Simulation summary

HSE06 predicts that Al4MnCu (space group P4/mmm) has a density of states within about 0.2 eV of the Fermi level of 0.101 states/eV per atom.